Simulation summary

We ran rev-vdW-DF2 on HF on Al-terminated D0₂₃-ZrAl3(110) (remark: some starts fell apart, so it may be short-lived) and found that its closest F(ads)–Al(surf) contact is 2.29 Å and its F-H bond length of the adsorbed species is 0.98 Å.
When HF adspecies on the Al termination of Ni2Al3(10-11) is calculated with rev-vdW-DF2, the closest F(ads)–Al(surf) contact is 2.14 Å and the F-H bond length of the adsorbed species is 0.99 Å.